PBEsol gives ScZrZn3 (Cmcm) a volume of 17.3 Å³/atom.
PBEsol gives Zr3PdNi3P4 (Pm) a volume of 14.9 Å³/atom.
vdW-DF3-opt1 predicts that Sn2GeBr6 (P-31m) has a volume of 31.8 Å³/atom.
rSCAN predicts that Au2AsPO8 (P-4) has a volume of 13.0 Å³/atom.
PBEsol gives Hf4Zr2AlAs2 (Amm2) a volume of 19.3 Å³/atom.
HSE06 gives Sb4SiSe2S6 (R3m) a volume of 26.7 Å³/atom.
r2SCAN predicts that Pd4Cu3Sn2 (C2/m) has a volume of 15.0 Å³/atom.
r²SCAN+rVV10 gives HfW2RuO8 (Cmm2) a volume of 11.3 Å³/atom.
rev-vdW-DF2 gives Bi3GaS3Te3 (Pm) a volume of 29.6 Å³/atom.
SevenNet-0 (machine-learned potential) gives MnCo5 (P4/mmm) a volume of 10.5 Å³/atom.
r²SCAN+D3(BJ) predicts that ordered Ba0.5Sr0.5MgIn3 (C222) has a volume of 28.2 Å³/atom.
HSE06 gives CdAlAsSe (R3m) a volume of 25.4 Å³/atom.